DFT results

Calculations on tetragonal Ga$_{4}$MnNi$_{5}$ (#123) (at 5 GPa) with SevenNet-0 (machine-learned potential) (remark: doubtful: it relaxed to a cell whose proportions differ from the given one's by over 8%) yield an atomic volume of 12 Å3/atom.
Calculations on Mg3Sn2ZnO6 (P4mm) (at 3 GPa) with rev-vdW-DF2 yield an atomic volume of 15 Å3/atom.
Calculations on tetragonal PdTa (#129) with LDA yield an atomic volume of 16 Å3/atom.
Calculations on orthorhombic CoRu$_{4}$ (#71) with r²SCAN yield an atomic volume of 13 Å3/atom.